DFT results

crystal & space group & case & functional & result \\
\hline
Ga₃Al₃P₄As₂ & P3m1 & - & DFT (PBEsol) & directional harmonic mean hole mass ⟨1/m_h*⟩⁻¹ 0.251 m₀; G_Hill 46.40 GPa; isotropic Young's modulus in the Voigt–Reuss–Hill (VRH) scheme 116.7 GPa; elastic stiffness coefficient c11 150.4 GPa; elastic stiffness coefficient c12 49.18 GPa \\
Si₃Ge₅ & R3m & +3% biaxial strain in the (0001) plane & GFN1-xTB (tight binding) & E_strain 18.54 meV per atom; mean biaxial stress (tension positive) 3.963 GPa \\